Calculated properties

Crystal; Space group; Theory; Sizes of the largest moments within atomic spheres (Co) [μB]
CoMg₂F₆; R3, #146; HSE; 2.64